PET-MAD-S 1.6 (machine-learned potential) predicts that Sr4SbBiO (I4mm) has a C44 of 24.65 GPa, a ν_H of 0.201, a longitudinal wave speed c_L in a polycrystal of 3.720 km s⁻¹, a shear sound speed (polycrystalline) of 2.275 km s⁻¹ and a θ_D from elastic constants of 237.3 K.

SevenNet-0 (machine-learned potential) predicts that Pd3Pt3GeSi2 (P-6) has a C44 of 21.94 GPa, a ν_H of 0.434, a longitudinal wave speed c_L in a polycrystal of 4.006 km s⁻¹, a shear sound speed (polycrystalline) of 1.368 km s⁻¹ and a θ_D from elastic constants of 187.2 K.

DFT (PBEsol) predicts that ScNiAs (F-43m) has a C44 of 77.89 GPa, a ν_H of 0.258, a longitudinal wave speed c_L in a polycrystal of 6.071 km s⁻¹, a shear sound speed (polycrystalline) of 3.465 km s⁻¹ and a θ_D from elastic constants of 455.7 K.

MACE-MPA-0 (machine-learned potential) predicts that BaSrCa2As2O (I4mm) has a C44 of 23.72 GPa, a ν_H of 0.223, a longitudinal wave speed c_L in a polycrystal of 4.428 km s⁻¹, a shear sound speed (polycrystalline) of 2.643 km s⁻¹ and a θ_D from elastic constants of 292.9 K.

DFT (PBEsol) predicts that In4AlN5 (I-4m2) has a C44 of 87.81 GPa, a ν_H of 0.317, a Vickers hardness (empirical model) of 9.227 GPa, a longitudinal wave speed c_L in a polycrystal of 5.954 km s⁻¹, a shear sound speed (polycrystalline) of 3.080 km s⁻¹ and a θ_D from elastic constants of 422.5 K.

MACE-MPA-0 (machine-learned potential) gives CsTaO3 (R-3) a C44 of 17.34 GPa, a ν_H of 0.260, a longitudinal wave speed c_L in a polycrystal of 3.701 km s⁻¹, a shear sound speed (polycrystalline) of 2.108 km s⁻¹ and a θ_D from elastic constants of 259.8 K.

PET-OMAD-S (machine-learned potential) predicts that Na2AsH (I4mm) has a C44 of 5.34 GPa, a ν_H of 0.289, a longitudinal wave speed c_L in a polycrystal of 3.704 km s⁻¹, a shear sound speed (polycrystalline) of 2.016 km s⁻¹ and a θ_D from elastic constants of 240.7 K.

MACE-MPA-0 (machine-learned potential) gives PtPbSbO6 (P312) a C44 of 30.93 GPa, a ν_H of 0.251, a longitudinal wave speed c_L in a polycrystal of 3.854 km s⁻¹, a shear sound speed (polycrystalline) of 2.223 km s⁻¹ and a θ_D from elastic constants of 299.5 K.

PET-OMat-S (machine-learned potential) gives Fe3Al2Si (P-3m1) a C44 of 88.13 GPa, a ν_H of 0.266, a longitudinal wave speed c_L in a polycrystal of 7.276 km s⁻¹, a shear sound speed (polycrystalline) of 4.109 km s⁻¹ and a θ_D from elastic constants of 606.6 K.

HSE06 hybrid DFT predicts that HfMn3P2 (I4mm) (remark: doubtful) has a C44 of 51.87 GPa, a ν_H of 0.275, a longitudinal wave speed c_L in a polycrystal of 5.071 km s⁻¹, a shear sound speed (polycrystalline) of 2.827 km s⁻¹ and a θ_D from elastic constants of 375.9 K.

DFT (PBEsol) gives Hg4SSe2Te (R3m) a C44 of 12.12 GPa, a ν_H of 0.371, a longitudinal wave speed c_L in a polycrystal of 2.934 km s⁻¹, a shear sound speed (polycrystalline) of 1.327 km s⁻¹ and a θ_D from elastic constants of 144.5 K.

PET-OMAD-S (machine-learned potential) gives SrBi2O6 (P-31m) a C44 of 34.37 GPa, a ν_H of 0.302, a longitudinal wave speed c_L in a polycrystal of 4.233 km s⁻¹, a shear sound speed (polycrystalline) of 2.256 km s⁻¹ and a θ_D from elastic constants of 298.2 K.

PET-OMat-S (machine-learned potential) predicts that Ag2CdZrTe4 (I-42m) has a C44 of 8.71 GPa, a ν_H of 0.418, a longitudinal wave speed c_L in a polycrystal of 2.891 km s⁻¹, a shear sound speed (polycrystalline) of 1.083 km s⁻¹ and a θ_D from elastic constants of 112.2 K.

SevenNet-0 (machine-learned potential) gives Mg6AgGa (I4/mmm) a C44 of 11.80 GPa, a ν_H of 0.398, a longitudinal wave speed c_L in a polycrystal of 4.110 km s⁻¹, a shear sound speed (polycrystalline) of 1.689 km s⁻¹ and a θ_D from elastic constants of 206.6 K.

PET-OMAD-S (machine-learned potential) gives Ti2Ta3WC3 (P3m1) a C44 of 73.29 GPa, a ν_H of 0.292, a longitudinal wave speed c_L in a polycrystal of 5.315 km s⁻¹, a shear sound speed (polycrystalline) of 2.879 km s⁻¹ and a θ_D from elastic constants of 406.2 K.

DFT (PBEsol) predicts that ZrRhCo4 (F-43m) has a C44 of 92.74 GPa, a largest on-site spin moment of 1.530 Bohr magnetons, a ν_H of 0.323, a longitudinal wave speed c_L in a polycrystal of 5.963 km s⁻¹, a shear sound speed (polycrystalline) of 3.052 km s⁻¹ and a θ_D from elastic constants of 438.3 K.